Simulation summary

At the r2SCAN meta-GGA level, the (001) facet of perovskite gadolinium scandate shows a surface energy σ of 1.5 J/m^2. According to r2SCAN+rVV10, the (31-1) surface of BaSrCaWO6 in Cm has a surface energy σ of 1.3 J/m^2. At the r2SCAN meta-GGA level, Zr8O2N3 in C2/m, no. 12 shows a resistivity ρ at 300 K of 81 micro-ohm cm. According to HSE06 hybrid DFT, elpasolite Cs2NaScF6 in Fm-3m, no. 225 has a calculated lowest direct bandgap of 9.46 eV. According to r2SCAN+DMFT at 600 K with a fixed double counting, Sc2Fe3Ir in R-3m has a daylight transmittance of a 10 nm film of the metal from dynamical mean-field theory of 21 %, a calculated paramagnetic-state gap in the dynamical mean-field theory calculation of optical properties of 0.0 eV, an optical spectral weight ratio SW_DMFT/SW_band (0.5 eV cutoff) of 100 %, an optical absorption coefficient α at λ = 5000 nm (DMFT) of 26.7 per μm, a reflectance at a wavelength of 5000 nm from dynamical mean-field theory of 83 % and an α_sol (flat surface, DMFT) of 34.7 %. At the HSE06 hybrid DFT level, CdTiO3 in Pna21 shows a net spin moment of 0.0 μ_B/atom. According to r2SCAN meta-GGA, B3 zinc(II) oxide has a maximum electromechanical coupling coefficient k_t² of 4.7 %, a piezoelectric charge coefficient d33 along the direction of its maximum of 7.4 pC/N, a maximum longitudinal piezoelectric stress coefficient of 0.99 C/m2, a max. clamped-film piezoelectric constant e31,f of 0.93 C/m2, a maximum longitudinal piezoelectric voltage coefficient of 79.5 mV m/N and a maximum piezoelectric energy-harvesting FOM (e31,f)²/(ε_0ε_r) of 10.1 GPa. According to HSE06 hybrid DFT, Pr3O4Br in Cmcm, no. 63 (remark: 4f moments left out) has a net spin moment of 0.0 μ_B/atom. At the r2SCAN meta-GGA level, CoPbGe in F-43m, no. 216 shows a V/N of 19 Å3/atom. At the DFT-LDA level, the (20-1) facet of InGa2Te3 in C2/m, no. 12 shows a surface energy σ of 0.1 J/m^2. According to r2SCAN with the gap of HSE06, with independent particles, MgGa2GeN4 in Pmn21, no. 31 has a thin-film extinction coefficient (k) at λ = 532 nm of 0.00 and an index of refraction of the film at 532 nm of 2.23. At the r2SCAN meta-GGA level, padmaite (BiPdSe) shows a bulk modulus K of 87 GPa. At the r2SCAN+rVV10 level, Hf(CN2)2 (hafnium carbodiimide) in Pbcn, no. 60 shows a density ρ of 4.10 g cm⁻³, an E_compound − E_competing phases of 46 meV atom⁻¹ and a cohesive energy (E_coh) of 6.54 eV/atom. At the r2SCAN meta-GGA level, the (010) facet of HfVMo in Imma, no. 74 shows a WF of 3.9 eV. At the r2SCAN meta-GGA level, Pr2Cd5 in Ibam, no. 72 shows a ⟨ε2^inter⟩ (λ = 800–2500 nm) of 35.4, a mean absorption cross section per unit volume of a small sphere in water at wavelengths from 700 to 1350 nm of 5.8 μm² per μm³ and a mean absorption cross section per unit volume of a small sphere in water at wavelengths from 400 to 700 nm of 13.8 μm² per μm³. At the r2SCAN meta-GGA level, Hg5Se4S in R3m, no. 160 shows a bulk modulus K of 51 GPa.